Within HSE06 (relaxed in HSE06), fluorine substituting for oxygen in amorphous InGaZnO4 (at an O site originally bonded to Ga at 1.91 Å, In at 2.14 Å, In at 2.26 Å, In at 2.33 Å) (remark: a learned potential made the glass; not checked against measurements; one site in one model) is found to have a transition level below conduction band (+1/-1) of -1.10 eV.